Crystal; Space group; Method; Absorption of a small sphere in water (400 to 700 nm) [μm²/μm³]; Absorption of a small sphere in water (700 to 1350 nm) [μm²/μm³]
Mg4IrAg2; R-3m; r2SCAN; 19; 6.5
BaMgZn2Ga; Imm2; r2SCAN; 18; 6.2
YNi2Al3; P6/mmm; r2SCAN; 20; 6.8